Simulation summary

RPBE on r2SCAN geometries run on cubic Al [Fm-3m, No. 225], Fe substituting for Al at an intrinsic stacking fault (ISF) on (111) (remark: not checked against measurements; the reference site may not be converged) finished: segregation energy at the site closest to the fault plane (negative = bound) = 0.093 eV, minimum segregation energy among sites near the fault, negative if attractive = -0.066 eV
RPBE on r2SCAN geometries run on hexagonal Ru [P6_3/mmc, No. 194], Ti_Ru at the (10-12) CTB (remark: not checked against measurements) finished: segregation energy E_seg at the fault-plane site with the smaller atomic volume, negative if segregation is favourable = -0.154 eV, minimum segregation energy among sites near the fault, negative if attractive = -0.376 eV
r²SCAN run on cubic AlRu [Pm-3m, No. 221], Cr substituting for Ru at the unstable stacking fault for [001] slip on the (110) plane (remark: not checked against measurements; this method probably overstates the magnetism; the straight path's top, though a path that relaxes sideways is lower) finished: segregation energy at the site closest to the fault plane (negative = bound) = -0.019 eV, minimum segregation energy among sites near the fault, negative if attractive = -0.091 eV
PBEsol on rescaled r2SCAN geometries (VASP) run on hexagonal SiC [P6_3mc, No. 186], substitutional S on the Si site at the (4,4) quadruple Shockley stacking fault on the (0001) plane, 4H polytype, Zhdanov symbol read towards the Si-terminated face, charge state q = 0 (remark: not checked against measurements; a lower structure may be missing) finished: E_seg (site nearest the SF plane vs. bulk k site, negative = bound) = 0.005 eV, segregation energy at the most favorable site near the fault (relative to the bulk cubic site, negative if bound) = -0.128 eV